Calculated properties

We ran HSE06 hybrid DFT on TaO [Fm-3m, No. 225] and found that its near-Fermi-level density of states (DOS, window half-width ≈ 0.2 eV) is 0.507 states/eV per atom and its average vF is 9.743 10⁵ m/s.
We ran DFT (PBEsol) on Au3Ca2Si [R-3m, No. 166] and found that its near-Fermi-level density of states (DOS, window half-width ≈ 0.2 eV) is 0.363 states/eV per atom, its G_VRH is 37.67 GPa, its E_VRH is 99.67 GPa, its elastic tensor component C11 is 150.8 GPa, its elastic tensor component C12 is 68.97 GPa and its elastic tensor component C13 is 64.73 GPa.